Simulation summary

Mo in Im-3m, cubic, ordered alloy with Sb on 1 of 16 Mo sites, neutral Mo15Sb cell of symmetry Pm-3m, in tension along [100], other stresses relaxed by r²SCAN → elastic strain energy per atom under a tensile strain of 1% 1.5 meV per atom, elastic strain energy per atom under a tensile strain of 2.5% 9.5 meV per atom, elastic strain energy per atom under a tensile strain of 5% 35.8 meV per atom, elastic strain energy per atom under a tensile strain of 7.5% 75.2 meV per atom, elastic strain energy per atom under a tensile strain of 10% 124.0 meV per atom, elastic strain energy per atom under a tensile strain of 12.5% 177.9 meV per atom
SnO2 (tin oxide) in P42/mnm, tetragonal, rutile-type structure, in tension along [001], other stresses relaxed by r²SCAN (remark: past the first instability in r2SCAN) → elastic strain energy per atom under a tensile strain of 22.5% 361.5 meV per atom, elastic strain energy per atom under a tensile strain of 25% 420.2 meV per atom, elastic strain energy per atom under a tensile strain of 27.5% 479.0 meV per atom, elastic strain energy per atom under a tensile strain of 30% 537.5 meV per atom, elastic strain energy per atom under a tensile strain of 32.5% 595.1 meV per atom, elastic strain energy per atom under a tensile strain of 35% 651.5 meV per atom
GeTe in R3m, polar rhombohedral structure, in biaxial tension in (10-10), equal strains in the plane, free along its normal by r²SCAN (remark: past the first instability in r2SCAN) → stored elastic energy when biaxially strained by 6% 30.7 meV per atom, stored elastic energy when biaxially strained by 8% 50.5 meV per atom, stored elastic energy when biaxially strained by 10% 73.3 meV per atom, stored elastic energy when biaxially strained by 12% 98.1 meV per atom, stored elastic energy when biaxially strained by 14% 124.4 meV per atom, stored elastic energy when biaxially strained by 16% 151.5 meV per atom
TaAl3 in I4/mmm, D022 structure, in uniaxial strain normal to (110), lateral lattice held by r²SCAN → elastic strain energy per atom under a tensile strain of 18% 316.2 meV per atom, elastic strain energy per atom under a tensile strain of 21% 396.5 meV per atom, elastic strain energy per atom under a tensile strain of 24% 476.7 meV per atom, elastic strain energy per atom under a tensile strain of 27% 555.1 meV per atom
Cu in Fm-3m, cubic, ordered alloy with Ta on 1 of 16 Cu sites, neutral Cu15Ta cell of symmetry Im-3m, in tension along [110], other stresses relaxed by r²SCAN → elastic strain energy per atom under a tensile strain of 1% 0.5 meV per atom, elastic strain energy per atom under a tensile strain of 2.5% 2.6 meV per atom, elastic strain energy per atom under a tensile strain of 5% 8.7 meV per atom, elastic strain energy per atom under a tensile strain of 6.2% 12.3 meV per atom, elastic strain energy per atom under a tensile strain of 7.5% 15.8 meV per atom
CuBe in Pm-3m, in tension along [111], other stresses relaxed by r²SCAN (remark: past the first instability in r2SCAN) → elastic strain energy per atom under a tensile strain of 27.5% 329.9 meV per atom, elastic strain energy per atom under a tensile strain of 30% 366.2 meV per atom
Pd2Si (palladium silicide) in P-62m, hexagonal, Fe2P-type structure, in tension along [2-1-10], other stresses relaxed by r²SCAN → elastic strain energy per atom under a tensile strain of 13.8% 49.6 meV per atom, elastic strain energy per atom under a tensile strain of 14.3% 52.8 meV per atom, elastic strain energy per atom under a tensile strain of 15% 56.8 meV per atom, elastic strain energy per atom under a tensile strain of 17.5% 70.4 meV per atom
VN (vanadium nitride) in Fm-3m, cubic, in shear on (111) along [11-2], other stresses relaxed by r²SCAN (remark: in r2SCAN the structure is unstable, or nearly so, even before it's strained) → energy increase ΔE relative to the unsheared crystal at 1.4% shear strain 1.0 meV per atom, energy increase ΔE relative to the unsheared crystal at 3.5% shear strain 6.4 meV per atom, energy increase ΔE relative to the unsheared crystal at 7% shear strain 24.7 meV per atom, energy increase ΔE relative to the unsheared crystal at 10.5% shear strain 51.6 meV per atom, energy increase ΔE relative to the unsheared crystal at 14% shear strain 82.6 meV per atom, energy increase ΔE relative to the unsheared crystal at 17.5% shear strain 119.3 meV per atom
CoSi2 (cobalt silicide) in Fm-3m, cubic, fluorite-type structure, in shear on (110) along [001], other stresses relaxed by r²SCAN (remark: the structure may change to another form before the highest stress; past the first instability in r2SCAN) → energy increase ΔE relative to the unsheared crystal at 28% shear strain 217.5 meV per atom, energy increase ΔE relative to the unsheared crystal at 31.5% shear strain 278.4 meV per atom, energy increase ΔE relative to the unsheared crystal at 35% shear strain 348.2 meV per atom, energy increase ΔE relative to the unsheared crystal at 38.5% shear strain 425.5 meV per atom, energy increase ΔE relative to the unsheared crystal at 42% shear strain 439.4 meV per atom